Simulation summary

| crystal | space group | system | theory | result |
|---|---|---|---|---|
| AcBiNb2O8 | C2 | - | r2SCAN | energy of formation -2.8 eV/atom |
| monoclinic KH4ClF4 | C2 | gap: G0W0, wavelength: 157, thickness: 500 | r2SCAN+rVV10 with independent particles and G0W0's gap, at long wavelengths | long-wave refractive index by independent particles 1.39; long-wave birefringence by independent particles 0.074 |
| Cs2PdAs2 | Cmcm | - | HSE06 | calculated band gap 0.0 eV |
| monoclinic Sr2I3Br | P21 | - | r2SCAN+rVV10 | density 4.50 g/cm³; energy above competing phases 33 meV/atom; cohesive energy 3.67 eV/atom |